Calculated properties

[DFT (r2SCAN)] Sn2MgY3 (Pnma): mean atomic volume = 27.3 Å3/atom
[DFT (r2SCAN)] Y4Co19Ir (Immm): mass per unit volume = 8.21 g/cm^3, energy relative to competing phases = 43 meV/atom, cohesive energy per atom = 4.84 eV/atom, DOS at the Fermi level = 0.86 per eV per atom